| Formula | Case | Method | Remark | BE(Rh 3d5/2) relative to the Fermi edge with single-line experimental calibration [eV] | ΔBE(Rh 3d5/2) vs. the substrate peak [eV] | Rh 3d5/2 initial-state shift vs. the substrate line [eV] | Core-hole screening contribution to the Rh 3d5/2 BE shift relative to the substrate signal [eV] |
|---|---|---|---|---|---|---|---|
| clean Rh(111) surface | surface Rh atom (bonded to 9 Rh, and to O of the adsorbate; 0.1 Å above the adsorbate-free surface's top heavy atom; one of 6 alike) beside the adsorbed product of the step O2 → O* + O* (O2 dissociates at its O-O bond), coverage 1.01 per nm² | r2SCAN ΔSCF on r2SCAN+rVV10 geometries | the product may have lower forms | 307.16 | -0.06 | -0.15 | 0.09 |